Task: estimate the ωB97M-V/SMD//B3LYP-D4 with no outer waters and a literature proton hydration energy result for the 0/−1 couple of [TiCl4(H2O)2] in water (remark: this method missed its lab check; the method's mean absolute error on like measurements is 0.49 V).
Answer: standard reduction potential vs SHE 0.78 V